Simulation summary

According to HSE06, Te-site Sb (Sb_Te) in Bi2Te4O11 (No. 14) (site 4e at 0.18 0.64 0.07) has a transition level above valence band (+1/-1) of 1.73 eV and a transition level below conduction band (+1/-1) of 2.33 eV.
At the r2SCAN level, a (10-10) slab of Sn2PtLa6 (No. 189) (top layer a half layer of La2Pt, then La) shows an outer atoms move out from slab middle (Pt) of -0.77 Å.
According to r2SCAN, C on O's site next to Nb on Hf's site in monoclinic HfO2 (P21/c) (remark: C_O–Nb_Hf(+7) may not be converged) has a metastable transition level above valence band (+7/+6) of 1.73 eV.
At the r²SCAN+rVV10 level, the (100) surface of ScTeSe4 (C2/m) (ending in Se over Se and ScTe) shows an outer atoms move out from slab middle (Se) of 0.00 Å.
At the r2SCAN level, a disordered solid solution of Mn2.5Ti2.5Ge3 (No. 193) shows a mean sizes of spin moments in atomic spheres (Mn) of 3.45 μB, a mean sizes of spin moments in atomic spheres (Ti) of 0.21 μB and a mean sizes of spin moments in atomic spheres (Ge) of 0.07 μB.
At the r2SCAN level, the (201) surface of bixbyite In2O3 (Ia-3) (ending in half a plane of O over O (out of InO2), In, InO (out of InO2), half a plane of O and O) shows a surface energy of 1.50 J/m2.
At the r²SCAN+rVV10 with HSE06 band edges level, S-site O (O_S) in Rb2S2 (dirubidium disulfide) (No. 189) (site 2e at 0 0 0.32) shows a unpaired electrons (charge +1) of 1 and a unpaired electrons (charge 0) of 0.00.
According to r2SCAN, a (110) slab of monoclinic indium orthovanadate (No. 12) (top layer O, then O and In) has an outer atoms move out from slab middle (O) of -0.13 Å.